Simulation summary

With HSE06, we obtain for NiTiF8 (C2, No. 5) a theoretical energy gap of 3.37 eV.
Calculations on Sc7IrMo8O32 (P1, No. 1) with r2SCAN+U yield a volume per atom of 11.6 Å^3/atom.
Calculations on K4SnO(100) (F-43m, No. 216) with r2SCAN yield a surface energy of 0.11 J/m2.
Calculations on CdZn3O4 (Pmn21) with r2SCAN yield an enthalpy of formation of -1.51 eV/atom.
With r2SCAN, we obtain for Fe4Pd5B (Cm, No. 8) a ρ of 9.56 g/cm3, an E_hull (compound itself excluded from the hull) of 146 meV per atom, a cohesive energy of the solid of 4.57 eV/atom and an electronic DOS g(E_F) of 0.60 per eV per atom.
Calculations on Cu2CdSn3S8 (P4332, No. 212) (nonmagnetic calculation) with r2SCAN+rVV10 yield a ρ of 4.93 g/cm3 and a cohesive energy of the solid of 3.73 eV/atom.
With HSEsol, we obtain for Mg11Cd6SnSe6S12 (P1) a theoretical energy gap of 1.98 eV.
Calculations on NaBa3CaB3N6 (R-3m, No. 166) with HSE06 yield an enthalpy of formation of -1.02 eV/atom.
Calculations on CoCu2In3(010) (Cmmm, No. 65) with r2SCAN yield a surface energy of 1.14 J/m2.
Calculations on BaNiP (P63/mmc, No. 194) with r2SCAN yield a volume per atom of 22.0 Å^3/atom.
Calculations on the (101) surface of TiPt2Zn (P4/mmm) with r2SCAN yield an E_vac − E_F of 3.94 eV.
With r2SCAN, we obtain for K6Mo2O9 (Fm-3m, No. 225) a volume per atom of 20.6 Å^3/atom.